Within r²SCAN on HSE06 geometries, Mn on Ga's site next to a vacancy of N in wurtzite GaN (P63mc) (charge +3, spin 2, about Cs symmetry, nucleus: Ga with 4 N at 1.92 to 1.99 Å, 3.13 Å from the atom with the most spin, mean of 2 alike) (remark: the sign means little, as η is near 1) is found to have a C$_Q$(⁶⁹Ga) of 15.4 MHz.